Calculations on a C atom (in a molecule with no bond to the surface; bonded to 3 H and C; one of 2 alike) of intact adsorbed 3-hexyne on SiO2 (amorphous, 4.1 surface OH per nm²) (coverage 0.69 per nm²) with r2SCAN on r2SCAN+rVV10 geometries (remark: one small patch, and a learned potential made the glass; the surface is metastable, as it has a lower form) yield a net Bader charge of the carbon atom in the ground state of 0.02 e, an atoms-in-molecules (AIM) charge on C with the core vacancy present and its charge counted of -1.07 e, an adsorbate Bader electron gain in the core-hole state (overstates charge transfer) of 0.04 and an initial-state C 1s CLS range over like atoms (max − min) of 0.16 eV.